| crystal | symmetry | theory | result | observed |
|---|---|---|---|---|
| BaNbO2N | P4mm | r2SCAN shifted to the HSE06 gap | n(E ⊥ c) at 589 nm 2.27; real part of the refractive index for E ∥ c at 589 nm 2.52 | - |
| AgInSnSe4 | I-4 | r2SCAN+rVV10 shifted to the HSE06 gap | n(E ⊥ c) at 589 nm 3.15; real part of the refractive index for E ∥ c at 589 nm 3.17 | - |
| CuInO(PO4) | Pnma | r2SCAN shifted to the HSE06 gap | refractive index n along [100] at λ = 589 nm 1.75; n_b(589 nm) 1.85; real part of the refractive index for E ∥ c at 589 nm 1.81 | - |
| Cs2USeBr5 | I4mm | r2SCAN+U shifted to the HSE06 gap | n(E ⊥ c) at 589 nm 1.96; real part of the refractive index for E ∥ c at 589 nm 2.24 | - |
| (N2H6)(C2O2N8) | P-1 | r2SCAN+rVV10 shifted to the HSE06 gap | n(589 nm) at 52° from the a axis 1.52; real part of the refractive index at 589 nm with the electric field 45° off the b axis 2.01; principal index of refraction at λ = 589 nm with vibration direction 30° from c 2.03 | - |
| RbRuBrCl6 | P1 | r2SCAN+rVV10 shifted to the HSE06 gap | n(589 nm) at 6° from the a axis 2.03; principal index of refraction at λ = 589 nm with vibration direction 32° from c 2.14; real part of the refractive index at 589 nm with the electric field 34° off the b axis 2.67 | - |
| PdPtTeO6 | P-31c | r2SCAN shifted to the HSE06 gap | n(E ⊥ c) at 589 nm 2.73; real part of the refractive index for E ∥ c at 589 nm 2.64 | - |
| Y2InCl7 | Pnma | r2SCAN+rVV10 shifted to the HSE06 gap | refractive index n along [100] at λ = 589 nm 1.93; n_b(589 nm) 1.97; real part of the refractive index for E ∥ c at 589 nm 1.95 | - |
| Zr2AtCl5 | Amm2 | r2SCAN+rVV10 shifted to the HSE06 gap | refractive index n along [100] at λ = 589 nm 0.58; n_b(589 nm) 1.98; real part of the refractive index for E ∥ c at 589 nm 2.17 | - |
| BiAsO4 | Pmn21 | r2SCAN shifted to the HSE06 gap with spin–orbit coupling | refractive index n along [100] at λ = 589 nm 2.18; n_b(589 nm) 2.17; real part of the refractive index for E ∥ c at 589 nm 2.18 | BiAsO4 (β, I41/a): refractive index = 2.2 (at 589 nm, only one index listed) |
| C16H15NO4S | P-1 | r2SCAN+rVV10 shifted to the HSE06 gap | principal index of refraction at λ = 589 nm with vibration direction 31° from c 1.64; n(589 nm) at 27° from the a axis 1.90; real part of the refractive index at 589 nm with the electric field 35° off the b axis 1.96 | - |
| C12H14CoN4O6 | P-1 | r2SCAN+rVV10 shifted to the HSE06 gap | n(589 nm) at 50° from the a axis 1.49; real part of the refractive index at 589 nm with the electric field 32° off the b axis 1.88; principal index of refraction at λ = 589 nm with vibration direction 41° from c 1.93 | - |